Compound, Space group, System, Method, Remark, Result
OH-terminated α-cristobalite SiO2(101) bearing 4.9 single Si–OH groups per square nanometer, -, "Si atom (in C4H12NO3Si; bonded to H, O and N, and to O of the surface) of the adsorbed product of the step O-SiH2(NEt2)* + O3 → O-SiH(NEt2)(OOOH)* (earlier: SiH2(NEt2)2 binds at O-H and loses NEt2 as HNEt2), coverage 0.61 per nm²", r2SCAN on r2SCAN+rVV10 geometries, the product may have lower forms, "Bader charge of Si (ground state) 3.02 e; Bader charge of Si (with the core hole, counting its charge) 2.87 e; adsorbate's gain of Bader electrons with the core hole (which overstates the charge transfer) 0.24"
zircon-type HfO4Si, -, "F_O–Si_Hf, charge +1", r²SCAN, -, Bader charge of Si (one atom 1.4 Å from the defect's centre) 3.20 e; Bader charge of O (one atom 1.8 Å from the defect's centre) -1.55 e; Bader charge of O (mean over 2 atoms 2.0 Å from the defect's centre) -1.59 e; Bader charge of O (one atom 2.6 Å from the defect's centre) -1.47 e; Bader charge of O (one atom 2.8 Å from the defect's centre) -1.58 e; Bader charge of O (one atom 2.9 Å from the defect's centre) -1.59 e
bare In0.5Ga0.5As(110), -, "Si atom (in H2ISi; bonded to 2 H and I, and to As of the surface) of reacted SiH2I2 (split into H2ISi (on As) and I (on In)), coverage 0.69 per nm²", r2SCAN on r2SCAN+rVV10 geometries, the alloy is an ordered stand-in; other products may be lower, "Bader charge of Si (ground state) 2.12 e; Bader charge of Si (with the core hole, counting its charge) 0.85 e; adsorbate's gain of Bader electrons with the core hole (which overstates the charge transfer) 0.90"
clean p(2×2)-reconstructed Si0.5Ge0.5(100) surface with asymmetric dimers, -, "surface Si atom (bonded to Si and Ge, and to O of the adsorbate; 0.7 Å below the adsorbate-free surface's top heavy atom) beside reacted N2O (split into N2 (with no bond to the surface) and O (on Si)), coverage 0.82 per nm²", r2SCAN on r2SCAN+rVV10 geometries, one random arrangement of the alloy; other products may be lower, Bader charge of Si (ground state) 0.81 e
bare m-ZrO2(-111) surface, -, "Si atom (in Cl3Si; bonded to 3 Cl, and to Zr of the surface) of the adsorbed product of the step SiCl3* → SiCl2* + Cl* (earlier: Si2Cl6 dissociates at its bond to SiCl3; SiCl3 = trichlorosilyl), coverage 0.75 per nm²", r2SCAN on r2SCAN+rVV10 geometries, the product may have lower forms, "Bader charge of Si (ground state) 1.58 e; Bader charge of Si (with the core hole, counting its charge) 1.30 e; adsorbate's gain of Bader electrons with the core hole (which overstates the charge transfer) 0.27"
excess Si atom in non-crystalline Ru72B28, -, "relaxed from the largest voids, mean over sites", r²SCAN, a learned potential made the glass, Bader charge of Si (at the easiest hop's saddle) 1.29 e; Bader volume of Si (at the easiest hop's saddle) 8.3 Å³; magnetic moment of Si (at the easiest hop's saddle) 0 μB; distance from Si to its nearest atom (at the easiest hop's saddle) 2.18 Å
Ru(0001)-(1×1)-H with H in all fcc hollows, -, "Si atom (in a molecule with no bond to the surface; bonded to N and 3 C) of intact adsorbed trimethyl(pyrrolidino)silane, coverage 0.99 per nm²", r2SCAN on r2SCAN+rVV10 geometries, -, Bader charge of Si (ground state) 2.87 e
4H-CSi, -, "Ir_i center, 4H polytype, charge -1", r²SCAN, -, Bader charge of Si (mean over 2 atoms 4.0 Å from the defect's centre) 2.77 e
fluorine-passivated Si(100)-2×1 surface with a single F on every dimer atom, -, "Si atom (in C6H16NSi; bonded to 2 H and N, and to F of the surface) of reacted SiH3(NiPr2) (split into C6H16FNSi (with F from the slab, with no bond to the surface) and H (on Si)), coverage 0.85 per nm²", r2SCAN on r2SCAN+rVV10 geometries, other products may be lower, "Bader charge of Si (ground state) 2.90 e; Bader charge of Si (with the core hole, counting its charge) 2.50 e; adsorbate's gain of Bader electrons with the core hole (which overstates the charge transfer) 0.17"
Al2Cu, I4/mcm, "Si_Cu center, θ phase structure, 96-site supercell", r²SCAN, the lone Si has another site of nearly the same energy, Bader charge of Si -2.05 e; shortest Si-Cu distance 2.35 Å; displacement of Si off the lattice site 0.00 Å; coordination number of Si 10; relaxation volume 4.3 Å³; lowest principal value of the elastic dipole tensor 2.2 eV
"TiSi2(001) (Strukturbericht C54, clean surface)", -, "surface Si atom (bonded to 2 Si and 3 Ti, and to O of the adsorbate; 0.1 Å below the adsorbate-free surface's top heavy atom) beside reacted W(CO)6 (split into C6O5W (on Si and Ti) and O (on Si and Ti)), coverage 0.64 per nm²", r2SCAN on r2SCAN+rVV10 geometries, "the thin slab distorts; the surface is metastable, as it has a lower form; other products may be lower", "Bader charge of Si (ground state) 0.15 e; Bader charge of Si (with the core hole, counting its charge) -0.35 e"
excess Si atom in non-crystalline Mo2C, -, "relaxed from the largest voids, mean over sites", r²SCAN, a learned potential made the glass, Bader charge of Si (at the easiest hop's saddle) 0.40 e; Bader volume of Si (at the easiest hop's saddle) 11.4 Å³; magnetic moment of Si (at the easiest hop's saddle) 0 μB; distance from Si to its nearest atom (at the easiest hop's saddle) 1.98 Å